Simulation summary

With r²SCAN+rVV10 with HSE06 band edges, we obtain for Pnma LaLuO3(100) on F-43m GaAs(110) a valence band offset ΔE$_v$ (positive if lower in GaAs) of -2.73 eV and a conduction band offset ΔE$_c$ (positive if lower in GaAs) of 2.52 eV.
With r²SCAN+rVV10, we obtain for the fluorite-type PrH$_2$ (110)/orthorhombic CaBr$_2$ (110) interface (remark: this method failed a lab check: work of separation) an ideal work of separation (W$_{sep}$) of 0.339 J/m2.